- 4H-silicon carbide (P63mc, #186), complex of vanadium replacing silicon and fluorine replacing carbon, 4H polytype, charge 0, spin 1, on the hexagonal site of Si and the quasi-cubic site of C, about Cs symmetry: r²SCAN on HSE06 geometries net spin magnetization summed over all C sites -0.01 electrons, net spin magnetization summed over all F sites 0.05 electrons, net spin magnetization summed over all Si sites 0.16 electrons, net spin magnetization summed over all V sites 1.81 electrons
- HfO2 (hafnium oxide) (Pca21, #29), complex of carbon replacing oxygen and carbon replacing oxygen, charge -1, spin 1/2, on the O site with 4 Hf at a mean 2.18 Å and the O site with 4 Hf at a mean 2.18 Å, about C1 symmetry: PBEsol on HSE06 geometries (remark: the electron may be partly the host's own) net spin magnetization summed over all C sites 0.57 electrons, net spin magnetization summed over all Hf sites 0.27 electrons, net spin magnetization summed over all O sites 0.16 electrons